Computed values

According to LDA (VWN), HfScZnAl3 (R3m) has an electronic density of states near the Fermi level (within about 0.4 eV) of 0.636 states/eV per atom.
According to DFT (LDA), a substitutional Ga impurity at the Si site (Ga_Si) (site 4 of 4) in ordered Si3.5Ge2.5C (C2) (1 in every 21 substituted) (remark: doubtful: it includes the strain energy of another functional's geometry) has a substitution energy of 0.51 eV.